r2SCAN meta-GGA run on an O vacancy near the interface of SiO2 on Si(001), 0.0 Å into the Si from interface 1, total charge +1, reaction: Si-H-Si → Si-Si + H on a nearby anion (remark: one path at one site in one model; not checked against measurements) finished: energy of reaction (final minus initial state) = 0.42 eV